According to r2SCAN, Pd2P in Fm-3m has a wavelength (dip in reflectance) of 410 nm and a reflectance (dip in reflectance) of 25 %.
According to r2SCAN, Ca2AgAu3Sn4 in P-4m2 has a wavelength (dip in reflectance) of 610 nm and a reflectance (dip in reflectance) of 43 %.
According to r2SCAN, the Tm-Cu-Sn compound TmCuSn in P6_3/mmc has a wavelength (dip in reflectance) of 440 nm and a reflectance (dip in reflectance) of 34 %.
According to r2SCAN, the Ca-Sc-Rh compound CaSc2Rh3 in P4/mmm has a wavelength (dip in reflectance) of 420 nm and a reflectance (dip in reflectance) of 27 %.